Crystal & Symmetry & Case & Functional & Result \\
\hline
yttrium zirconium nitride (Y₂ZrN₃) & P6₃/mmc, hexagonal & - & r2SCAN & energy of formation -1.9 eV/atom \\
copper nickel germanide (Cu₂NiGe) & Pmmn, orthorhombic & - & HSE06 & calculated band gap 0.0 eV \\
rubidium gadolinium lutetium oxide (Rb₃GdLu₂O₆) & P6₃/mcm, hexagonal & - & r2SCAN & volume 17 Å³/atom \\
IrSi2 & Fm-3m & (111) surface & r2SCAN & surface energy 1.1 J/m2 \\